{"formula": "gaseous V(NtBu)F3", "case": "name: (tert-butylimido)trifluorovanadium", "xc": "PBE0-D3(BJ)//ωB97X-D3(BJ)", "remark": "not checked against measurements", "EA_v [eV]": 1.13, "adiabatic electron affinity [eV]": 1.98, "vertical detachment energy of the anion [eV]": 2.76}